DFT results

Within HSE06 hybrid DFT, In substituting for Al in UAl3 (Pm-3m) (1 in 24) (remark: not the ground state) is found to have a N(E) within ~0.4 eV of EF of 0.388 states/eV per atom, a spin polarisation of the electronic states near the Fermi level of 12.30 %, a total magnetization of the cell of 24.33 μ_B and a highest spin magnetic moment among all atomic sites of 2.439 μ_B.
A neutral platinum monovacancy (next to 4 Ag and 8 Pt) in HfPt6Ag (P4/mmm, tetragonal) (32-site supercell) was studied in DFT (PBEsol), where its N(E) within ~0.4 eV of EF equals 0.783 states/eV per atom.
A neutral Au vacancy (10-fold site) in Au4Ag7 (P-6m2) (33-atom cell) was studied in DFT (PBEsol), where its N(E) within ~0.4 eV of EF equals 0.281 states/eV per atom.
Within HISS, a gold-on-nickel substitution (11-fold site) in Ni5Si2 (P2/m, monoclinic) (1 of 20 replaced) is found to have a N(E) within ~0.4 eV of EF of 0.241 states/eV per atom.
Within r2SCAN meta-GGA, a neutral Rh vacancy in V6RhGa (Pm-3) (32-atom cell) is found to have a N(E) within ~0.4 eV of EF of 1.105 states/eV per atom.
Hf2Zr3TiN6 (C2/m, monoclinic) was studied in DFT (PBEsol), where its N(E) within ~0.4 eV of EF equals 0.364 states/eV per atom.
Within DFT (PBEsol), a neutral palladium monovacancy (8-fold site) in Ca3HfPd4 (P4/mmm, tetragonal) (32-site supercell) (remark: doubtful) is found to have a N(E) within ~0.4 eV of EF of 0.520 states/eV per atom.
Within DFT (PBEsol), Sn substituting for Sb in Ba3MnSb2O9 (P-3m1) (1 in 4) is found to have a N(E) within ~0.4 eV of EF of 0.116 states/eV per atom, a spin polarisation of the electronic states near the Fermi level of 60.95 %, a total magnetization of the cell of 8.525 μ_B and a highest spin magnetic moment among all atomic sites of 3.888 μ_B.
Within SG4, Ta4NbVN6 (P-6, hexagonal) is found to have a N(E) within ~0.4 eV of EF of 0.183 states/eV per atom.
ZrPd6Au2 (C2/m, monoclinic) was studied in BEEF-vdW, where its N(E) within ~0.4 eV of EF equals 0.539 states/eV per atom.
Within r2SCAN+SOC, V5Mo (Cmmm, orthorhombic) is found to have a N(E) within ~0.4 eV of EF of 1.325 states/eV per atom.
A tungsten-on-tin substitution in RuSn2 (I4/mcm, tetragonal) (W doping level: 6.25%) was studied in TM, where its N(E) within ~0.4 eV of EF equals 0.596 states/eV per atom.